1. HfTaC$_2$ in R$\bar{3}$m, #166, substitutional W impurity at the Ta site, 1-in-7 replacement: GGA-PBEsol substitution energy 1.49 eV
2. InAlSb2 in R3m, Cd substituting for Al, 1 in 7: LDA (remark: doubtful: it includes the strain energy of another functional's geometry) substitution energy 0.66 eV
3. GaAl$_3$N$_2$P$_2$ in P3m1, #156, substitutional Zn impurity at the Ga site, 1-in-4 replacement: GGA-PBEsol substitution energy 0.21 eV
4. PdNi$_2$Sn in P4/mmm, #123, substitutional Zn impurity at the Pd site, 1-in-8 replacement: r²SCAN substitution energy 0.23 eV